DFT results

- Y3ScO (Pm-3m, cubic): WC heat of formation -1.23 eV atom⁻¹
- LaIn2BiTe2S2 (P2/m, monoclinic): r²SCAN+SOC heat of formation -0.84 eV atom⁻¹
- BeCdGe2As4 (I-4, tetragonal): r²SCAN+SOC heat of formation -0.17 eV atom⁻¹
- Zr5MoN6 (P-6m2): WC (remark: doubtful: it includes the strain energy of another functional's geometry) heat of formation -1.81 eV atom⁻¹
- Ni4GaAl3 (P4/mmm, tetragonal): TPSS (remark: doubtful: it includes the strain energy of another functional's geometry) heat of formation -0.61 eV atom⁻¹
- MoBiAs (C2/m, monoclinic): r²SCAN heat of formation 0.15 eV atom⁻¹
- TiTa2Nb3N6 (P3m1): HSE (remark: doubtful: it includes the strain energy of another functional's geometry) heat of formation -1.32 eV atom⁻¹
- Mg3S2Se (R3m, rhombohedral): DFT-LDA heat of formation -1.42 eV atom⁻¹
- MgHgSn2As2P2 (C2, monoclinic): DFT-LDA heat of formation -0.15 eV atom⁻¹
- Hf5Zr3S4 (Cm, monoclinic): PET-OMat-S (machine-learned potential) heat of formation -1.04 eV atom⁻¹
- Nb4C2SeSTe2 (Cm, monoclinic): r²SCAN+D3(BJ) heat of formation -0.83 eV atom⁻¹
- SrMgZnAl2 (I-4m2): HSE (remark: doubtful: it includes the strain energy of another functional's geometry) heat of formation -0.16 eV atom⁻¹
- KNaMgSiS4 (I222, orthorhombic): MACE-MPA-0 (machine-learned potential) heat of formation -1.12 eV atom⁻¹
- In4Pd4BiSb3 (P-43m, cubic): revTPSS (remark: doubtful: it includes the strain energy of another functional's geometry) heat of formation -0.32 eV atom⁻¹
- Sc3In3GaN7 (R3m, rhombohedral): DFT-LDA (remark: doubtful: it includes the strain energy of another functional's geometry) heat of formation -1.02 eV atom⁻¹
- RuNiAl2 (Cmmm, orthorhombic): r²SCAN heat of formation -0.77 eV atom⁻¹
- InAl3PSb3 (Pmm2): WC (remark: doubtful: it includes the strain energy of another functional's geometry) heat of formation -0.18 eV atom⁻¹
- AlGa3P3Sb (P3m1, trigonal): GGA-PBEsol heat of formation -0.31 eV atom⁻¹
- Co2PdSn4 (R-3m): GGA-PBEsol heat of formation -0.22 eV atom⁻¹
- Mg2YLu2In (P3m1, trigonal): MACE-MPA-0 (machine-learned potential) heat of formation -0.23 eV atom⁻¹
- In6P5As (Pmm2, orthorhombic): DFT-LDA heat of formation -0.22 eV atom⁻¹
- La3Zr2N4 (P-3m1, trigonal): HSE (remark: doubtful: it includes the strain energy of another functional's geometry) heat of formation -1.39 eV atom⁻¹
- LiIn3P2Se2 (P-4m2, tetragonal): GGA-PBEsol heat of formation -0.52 eV atom⁻¹
- Rb2HfCl6 (P-3m1): r²SCAN-L heat of formation -2.22 eV atom⁻¹